Computed values

Ce:Hf<sub>0.5</sub>Zr<sub>0.5</sub>O<sub>2</sub> in the antipolar Pbca phase, 12.5 cation% Ce, clamped to the polar phase's (001) plane at 0% biaxial strain, in its own lowest orientation, one quasi-random Hf14Zr14Ce4O64 cell / HSE06 on r2SCAN+rVV10 geometries (remark: not checked against measurements) / highest filled level relative to the polar Pca21 film's (aligned at the anions) -0.11 eV / lowest empty level relative to the polar Pca21 film's (aligned at the anions) 0.01 eV
m-ZrO<sub>2</sub> (P21/c), clamped to the polar phase's (011) plane at +2% biaxial strain, in its own lowest orientation / HSE06 on r2SCAN+rVV10 geometries (remark: not checked against measurements) / highest filled level relative to the polar Pca21 film's (aligned at the anions) -0.16 eV / lowest empty level relative to the polar Pca21 film's (aligned at the anions) -0.11 eV
Gd-doped m-HfO<sub>2</sub> (P21/c), 12.5 cat% Gd, with 3.12% compensating O vacancies, clamped to the polar phase's (001) plane at 0% biaxial strain, in its own lowest orientation, one quasi-random Hf28Gd4O62 cell / HSE06 on r2SCAN+rVV10 geometries (remark: not checked against measurements; 4f levels left out) / highest filled level relative to the polar Pca21 film's (aligned at the anions) -0.05 eV / lowest empty level relative to the polar Pca21 film's (aligned at the anions) -0.09 eV
P42/nmc-phase ZrO<sub>2</sub> whose cation sites are 12.5% Sc and whose O sites are 3.12% vacant, the vacancies compensating the dopant, clamped to the polar phase's (001) plane at 0% biaxial strain, in its own lowest orientation, one quasi-random Zr28Sc4O62 cell / HSE06 on r2SCAN+rVV10 geometries (remark: not checked against measurements) / highest filled level relative to the polar Pca21 film's (aligned at the anions) -0.15 eV / lowest empty level relative to the polar Pca21 film's (aligned at the anions) 0.32 eV
antipolar orthorhombic Pbca Hf<sub>0.5</sub>Zr<sub>0.5</sub>O<sub>2</sub> with a strontium cation fraction of 6.25% and a compensating oxygen-vacancy concentration of 3.12% of O sites, clamped to the polar phase's (001) plane at -2% biaxial strain, in its own lowest orientation, one quasi-random Hf15Zr15Sr2O62 cell / HSE06 on r2SCAN+rVV10 geometries (remark: not checked against measurements) / highest filled level relative to the polar Pca21 film's (aligned at the anions) -0.13 eV / lowest empty level relative to the polar Pca21 film's (aligned at the anions) 0.15 eV
Ba-doped m-Hf<sub>0.5</sub>Zr<sub>0.5</sub>O<sub>2</sub> (P21/c), 3.12 cat% Ba, with 1.56% compensating O vacancies, clamped to the polar phase's (001) plane at -1% biaxial strain, in its own lowest orientation, one quasi-random Zr16Hf15BaO63 cell / HSE06 on r2SCAN+rVV10 geometries (remark: not checked against measurements) / highest filled level relative to the polar Pca21 film's (aligned at the anions) 0.00 eV / lowest empty level relative to the polar Pca21 film's (aligned at the anions) -0.06 eV
antipolar orthorhombic Pbca HfO<sub>2</sub> with a strontium cation fraction of 6.25% and a compensating oxygen-vacancy concentration of 3.12% of O sites, clamped to the polar phase's (111) plane at 0% biaxial strain, in its own lowest orientation, one quasi-random Hf30Sr2O62 cell / HSE06 on r2SCAN+rVV10 geometries (remark: not checked against measurements) / highest filled level relative to the polar Pca21 film's (aligned at the anions) -0.08 eV / lowest empty level relative to the polar Pca21 film's (aligned at the anions) 0.52 eV
polar orthorhombic (Pca21) HfO2 with Er on 6.25% of the cation sites and compensating vacancies on 1.56% of the O sites, clamped to the polar phase's (111) plane at 0% biaxial strain, in its own lowest orientation, one quasi-random Hf30Er2O63 cell / HSE06 on r2SCAN+rVV10 geometries (remark: not checked against measurements; 4f levels left out) / highest filled level relative to the polar Pca21 film's (aligned at the anions) 0.00 eV / lowest empty level relative to the polar Pca21 film's (aligned at the anions) 0.00 eV
monoclinic (P21/c) HfO2 with Sc on 12.5% of the cation sites and compensating vacancies on 3.12% of the O sites, clamped to the polar phase's (001) plane at -2% biaxial strain, in its own lowest orientation, one quasi-random Hf28Sc4O62 cell / HSE06 on r2SCAN+rVV10 geometries (remark: not checked against measurements) / highest filled level relative to the polar Pca21 film's (aligned at the anions) -0.13 eV / lowest empty level relative to the polar Pca21 film's (aligned at the anions) -0.35 eV
monoclinic (P21/c) HfO2 with In on 6.25% of the cation sites and compensating vacancies on 1.56% of the O sites, clamped to the polar phase's (001) plane at +2% biaxial strain, in its own lowest orientation, one quasi-random Hf30In2O63 cell / HSE06 on r2SCAN+rVV10 geometries (remark: not checked against measurements) / highest filled level relative to the polar Pca21 film's (aligned at the anions) 0.10 eV / lowest empty level relative to the polar Pca21 film's (aligned at the anions) 0.04 eV
Ga-doped m-ZrO<sub>2</sub> (P21/c), 6.25 cat% Ga, with 1.56% compensating O vacancies, clamped to the polar phase's (111) plane at +2% biaxial strain, in its own lowest orientation, one quasi-random Zr30Ga2O63 cell / HSE06 on r2SCAN+rVV10 geometries (remark: not checked against measurements) / highest filled level relative to the polar Pca21 film's (aligned at the anions) -0.13 eV / lowest empty level relative to the polar Pca21 film's (aligned at the anions) 0.00 eV
antipolar orthorhombic (Pbca) Hf0.5Zr0.5O2 with Sn on 6.25% of the cation sites, clamped to the polar phase's (111) plane at 0% biaxial strain, in its own lowest orientation, one quasi-random Hf15Zr15Sn2O64 cell / HSE06 on r2SCAN+rVV10 geometries (remark: not checked against measurements) / highest filled level relative to the polar Pca21 film's (aligned at the anions) -0.11 eV / lowest empty level relative to the polar Pca21 film's (aligned at the anions) -0.10 eV